{"compound": "ordered Cd₀.₂₅Zn₀.₇₅S", "space_group": "Amm2", "system": "-0.8% biaxial strain parallel to (001)", "method": "r²SCAN", "remark": "without LO-TO splitting", "highest-frequency Γ mode without LO–TO splitting [cm⁻¹]": 337}
{"compound": "SrRh2P2", "space_group": "I4/mmm", "method": "LDA", "remark": "without LO-TO splitting", "highest-frequency Γ mode without LO–TO splitting [cm⁻¹]": 383}
{"compound": "ordered Mo₀.₅W₀.₅Co₃", "space_group": "Cmmm", "method": "r²SCAN", "remark": "doubtful", "shear modulus (VRH average) [GPa]": 131.2, "VRH-averaged elastic modulus E [GPa]": 338.4, "highest Gamma-point phonon wavenumber of the calculated cell [cm⁻¹]": 276.3, "mixing enthalpy with respect to I4/mmm MoCo₃ and I4/mmm WCo₃ [meV atom⁻¹]": 0.075, "ν (Hill average)": 0.289, "longitudinal sound velocity v_l (polycrystalline) [km s⁻¹]": 6.218}
{"compound": "BiFrF₆", "space_group": "R-3", "method": "r²SCAN", "lowest zone-centre optic mode frequency (negative when imaginary) [cm⁻¹]": 54.37, "average electronic part of the relative permittivity": 2.260, "direction-averaged n(0)": 1.503, "birefringence (n_e − n_o)": 0.010}
{"compound": "SnHf₂As₃", "space_group": "P-4m2", "method": "GGA-PBEsol", "remark": "without LO-TO splitting", "highest-frequency Γ mode without LO–TO splitting [cm⁻¹]": 230}
{"compound": "NiTaP", "space_group": "P6₃/mmc", "method": "LDA", "average volume per atom [Å3/atom]": 12.8}
{"compound": "zinc-blende BP", "system": "-1% strain applied along the [110] axis", "method": "r²SCAN", "crystallographic density D_x [g cm⁻³]": 3.005, "nearest-neighbor distance averaged over all atoms [Å]": 1.953, "shortest P–neighbor distance in the first coordination shell [Å]": 1.953, "largest P–ligand distance in the first coordination shell [Å]": 1.962, "mean ε_trans [%]": 0.104, "experiment": "unstrained BP (sphalerite, F-43m): density = 2.9 g/cm³ (low-temperature form)"}
{"compound": "NbRu4Al3", "space_group": "Pmmm", "method": "GGA-PBEsol", "elastic Debye temperature θ_D [K]": 495.3}
{"compound": "Ag2TaPO6", "space_group": "P-1", "method": "SevenNet-l3i5 (machine-learned potential)", "elastic Debye temperature θ_D [K]": 258.3}
{"compound": "ordered WNbTe₂.₅Se₁.₅", "space_group": "Pm", "method": "r2SCAN+rVV10", "average volume per atom [Å3/atom]": 24.6}
{"compound": "Ca₂PH", "space_group": "P-3m1", "method": "PET-MAD-S 1.6 (machine-learned potential)", "average volume per atom [Å3/atom]": 23.7}
{"compound": "ZrSi₂CGe₂", "space_group": "Imm2", "method": "HISS", "N(E) within ~0.2 eV of E_F [states/eV per atom]": 0.253}
{"compound": "ordered PbSnS₁.₅Te₀.₅", "space_group": "Pmmm", "method": "optB86b-vdW", "ΔE_f [eV/atom]": -0.53}
{"compound": "Zn₂SrAs₂", "space_group": "I4/mmm", "method": "sX-LDA", "theoretical bandgap [eV]": 0.53}
{"compound": "ZnAu₂LaGe₂", "space_group": "P-3m1", "method": "GGA-PBEsol", "N(E) within ~0.2 eV of E_F [states/eV per atom]": 0.408, "direction-averaged Drude plasma frequency [eV]": 4.513, "Drude ħω_p (ab-plane component) [eV]": 4.366, "free-carrier plasma energy in the c direction [eV]": 4.792, "directionally averaged resistivity–mean free path product [10⁻¹⁶ Ω m²]": 15.00, "product of resistivity and electron mean free path in the ab plane [10⁻¹⁶ Ω m²]": 16.88}
{"compound": "Y2S2Se", "space_group": "Immm", "system": "+6.75% shear strain between [010] and [100]", "method": "HSE06", "theoretical bandgap [eV]": 2.65}